Calculated properties

Compound; System; Method; Remark; Average bond length for the stretching mode [Å]
H/Si(001)-(2×1) (fully covered apart from the reacting sites); band of the antisymmetric Si-H stretch of SiH3 bonded to Si (4 modes per cell) at the reacting site after the step Si2H6(g) → SiH3* + SiH3* (at the two atoms of one dimer (bare Si and bare Si)), computational cell 2.4 nm² in area; rev-vdW-DF2; the product may have lower forms; 1.497